Formula  Space group  Theory  Remark  Result
monoclinic Rh$_{14}$Pt$_{11}$Sn$_3$  C2/m, #12  r²SCAN  the magnetic order is undecided  largest atomic moment 0.65 μB; magnetisation 0.00 T; size of the spin polarisation at Fermi level 0.00 %; lead of parallel spins over the best other order -3 meV per magnetic atom
Ce4FeCo3Si4  P-42m  r²SCAN  -  largest atomic moment 1.13 μB; magnetisation 0.14 T; size of the spin polarisation at Fermi level 43 %
orthorhombic LuMnB$_2$  Pnma, #62  r²SCAN  -  largest atomic moment 2.70 μB; magnetisation 0.00 T; size of the spin polarisation at Fermi level 0.00 %; lead of parallel spins over the best other order -25 meV per magnetic atom
orthorhombic Mn$_2$Co$_3$Ge  Cmmm, #65  r²SCAN  -  largest atomic moment 3.30 μB; magnetisation 1.57 T; size of the spin polarisation at Fermi level 34 %; lead of parallel spins over the best other order 30 meV per magnetic atom
tetragonal TmMg$_2$  I4/mmm, #139  r²SCAN  4f moments left out  largest atomic moment 0.13 μB; magnetisation 0.03 T; size of the spin polarisation at Fermi level 3 %; lead of parallel spins over the best other order 4.3 meV per magnetic atom
monoclinic Sr$_7$Ru$_{12}$O$_{36}$(O$_2$)$_2$  C2/m, #12  r²SCAN  -  largest atomic moment 1.41 μB; magnetisation 0.00 T; lead of parallel spins over the best other order -200 meV per magnetic atom
monoclinic MnNb$_2$O$_6$  P2$_1$/c, #14  r²SCAN  -  largest atomic moment 4.21 μB; magnetisation 0.00 T; lead of parallel spins over the best other order -7 meV per magnetic atom
ThPaO4  Fd-3m  r²SCAN  -  largest atomic moment 0.74 μB; magnetisation 0.14 T; lead of parallel spins over the best other order 8 meV per magnetic atom